At the HSE06 level, triclinic HfZrNbVN4 (No. 1) shows a formation energy of -1.46 eV per atom.

According to vdW-DF3-opt2, CdGaSbSe (R3m) (remark: doubtful: it includes the strain energy of another functional's geometry) has a formation energy of -0.33 eV per atom.

According to AM05, Co5Pd4Ni (P3m1) has a formation energy of 0.09 eV per atom.

According to HSE06, Cd4Si3GeP4As4 (P1) has a formation energy of -0.21 eV per atom.

According to SevenNet-0 (machine-learned potential), monoclinic Cu4ZnHgSn2Se6Te2 (No. 8) has a formation energy of -0.31 eV per atom.

At the MACE-MPA-0 (machine-learned potential) level, monoclinic Pd3NiSe8 (No. 12) (remark: doubtful: it includes the strain energy of another functional's geometry) shows a formation energy of -0.26 eV per atom.

According to GGA-PBEsol, tetragonal Rb10CuAuO4Te2 (No. 139) has a formation energy of -1.05 eV per atom.

According to r2SCAN+rVV10, a sheet of MnNb2S6 (C2/m) (1 layer) (remark: not the ground state) has a formation energy of -1.04 eV per atom.

At the N12 level, monoclinic Sr6IrRhC6P4N2 (No. 6) shows a formation energy of -0.23 eV per atom.

According to r2SCAN+rVV10, K2Rb3AuO2Te (Pmm2) (remark: doubtful: it includes the strain energy of another functional's geometry) has a formation energy of -1.20 eV per atom.

According to r²SCAN, orthorhombic Pb4CdTe2S3 (No. 71) has a formation energy of -0.55 eV per atom.

At the r2SCAN+rVV10 level, CaRhIrSn2 (P4/nmm) (remark: doubtful: it includes the strain energy of another functional's geometry) shows a formation energy of -0.62 eV per atom.

According to GGA-PBEsol, trigonal Ba2Ag6In (No. 164) has a formation energy of -0.18 eV per atom.

According to PET-MAD-S 1.6+D3(BJ) (machine-learned potential), Rb2SiH5F (I4mm) has a formation energy of -0.78 eV per atom.

According to rev-vdW-DF2, cubic LiNbIrAl (No. 216) (remark: doubtful: it includes the strain energy of another functional's geometry) has a formation energy of -0.67 eV per atom.

According to optB86b-vdW, orthorhombic La2Ni2Au (No. 65) (remark: doubtful: it includes the strain energy of another functional's geometry) has a formation energy of -0.57 eV per atom.

At the PET-MAD-S 1.6 (machine-learned potential) level, tetragonal Ag4Zn5Al (No. 123) shows a formation energy of -0.02 eV per atom.

According to GGA-PBEsol, Ta5Mn (Cmmm) has a formation energy of -0.02 eV per atom.

According to HSE06, monoclinic Mn3Fe9Co2Ni (No. 8) (remark: doubtful: it includes the strain energy of another functional's geometry) has a formation energy of 0.48 eV per atom.

At the PET-OMAD-S (machine-learned potential) level, Ba2TlPCl2 (P-6m2) shows a formation energy of -1.35 eV per atom.

According to r2SCAN+SOC, tetragonal HfPdCu (No. 107) (remark: doubtful: it includes the strain energy of another functional's geometry) has a formation energy of -0.55 eV per atom.

According to r2SCAN+D3(BJ)-ATM, a sheet of Sn2Se3Te (Pmn21) (1 layer) has a formation energy of -0.28 eV per atom.

At the r²SCAN level, MgCd4S2Te3 (R3m) shows a formation energy of -0.73 eV per atom.

According to LDA, Ru5Pt (P-6m2) (remark: doubtful: it includes the strain energy of another functional's geometry) has a formation energy of 0.02 eV per atom.